Calculated properties

compound	system	method	remark	wavenumber of the lowest of three localised argon modes in a rigid host [1/cm]	second-highest of the three vibrational frequencies of Ar in the frozen host [1/cm]	Ar vibrational frequency (frozen host, highest of three modes) [1/cm]
additional Ar atom in a-Ru50Ta50	in one cell, at the highest saddle of the easiest endless path, with nearby atoms Ta 2.51, Ta 2.60, Ru 2.66, Ta 2.80, Ru 2.93, Ta 3.19 Å away	r2SCAN	a learned potential made the glass; no mode is imaginary here, as the unstable one also moves the host	133	194	239